compound; symmetry; method; remark; mixing energy relative to Y₂C₃N₆ and Bi₂C₃N₆ in the R3̄c structure [meV atom⁻¹]
rhombohedral BiC₃N₆Y; #161; r²SCAN; -; -3.470
rhombohedral BiC₆N₁₂Y₃; #146; CAM-B3LYP; doubtful: it includes the strain energy of another functional's geometry; -0.262